Computed values

## orthorhombic cadmium zinc sulfide (CdZn2S3) (space group Imm2, No. 44), (100)-oriented surface, 9.7 Å film
vdW-DF-cx results
remark: doubtful: it includes the strain energy of another functional's geometry
surface energy γ: 0.58 J m⁻²

## monoclinic ordered LiTe0.5S1.5 (space group P21/c, No. 14), (001)-oriented surface, 7.7 Å film
MACE-MPA-0 (machine-learned potential) results
surface energy γ: 0.16 J m⁻²

## Heusler ScCu2Ga (space group Fm-3m, No. 225), (110)-oriented surface, 10.8 Å film
r2SCAN results
surface energy γ: 1.53 J m⁻²

## rhombohedral Sr-Ir-Zn compound Sr2IrZn (space group R3m, No. 160), (11-20)-oriented surface, 10.8 Å film
r2SCAN results
surface energy γ: 0.75 J m⁻²

## Ti2TaFe (space group P4/mmm), (110) surface, 10.5 Å film
PET-OMat-S (machine-learned potential) results
surface energy γ: 1.97 J m⁻²

## tetragonal LaRu2Si2N (space group I4/mmm, No. 139), (100)-oriented surface, 6.1 Å film
r2SCAN results
surface energy γ: 2.07 J m⁻²

## rhombohedral Co-Al compound Co2Al3 (space group R-3m, No. 166), (10-11)-oriented surface, 4.7 Å film
EAM (force field) results
surface energy γ: 1.43 J m⁻²

## monoclinic calcium palladium antimonide (Ca2Pd3Sb2) (space group C2/m, No. 12), (100)-oriented surface, 5.0 Å film
HISS results
remark: doubtful: it includes the strain energy of another functional's geometry
surface energy γ: 0.80 J m⁻²

## rhombohedral Ba-Sr-Pt compound Ba3SrPt3 (space group R-3, No. 148), (11-20)-oriented surface, 9.3 Å film
HSE06 results
remark: doubtful: it includes the strain energy of another functional's geometry
surface energy γ: 0.52 J m⁻²

## Pd7SnGe2 (space group I4/mmm), (100) surface, 8.0 Å film
PET-MAD-S 1.6 (machine-learned potential) results
surface energy γ: 1.38 J m⁻²

## monoclinic ordered Hf0.5Ti0.5Ni (space group P21/m, No. 11), (010)-oriented surface, 5.9 Å film
HSE06 results
remark: doubtful: it includes the strain energy of another functional's geometry
surface energy γ: 2.27 J m⁻²

## rhombohedral HgGa4As4S (space group R3m, No. 160), (11-20)-oriented surface, 4.0 Å film
MACE-MPA-0 (machine-learned potential) results
remark: doubtful: the cells may differ in a second way, such as a distortion that only some of them made, so their differences needn't come from the stated change
surface energy γ: 0.39 J m⁻²

## monoclinic InAl4As3Sb2 (space group Cm, No. 8), (010)-oriented surface, 4.2 Å film
r2SCAN results
surface energy γ: 0.54 J m⁻²

## rhombohedral Sr-Cu compound SrCu3 (space group R-3m, No. 166), (11-20)-oriented surface, 4.2 Å film
PBEsol results
surface energy γ: 1.05 J m⁻²

## Sr2ScO3Cl (space group P4/nmm), (100) surface, 10.2 Å film
MACE-MPA-0 (machine-learned potential) results
surface energy γ: 0.70 J m⁻²

## Rh2Pd (space group P-3m1), (0001) surface, 13.2 Å film
MACE-MPA-0 (machine-learned potential) results
surface energy γ: 2.08 J m⁻²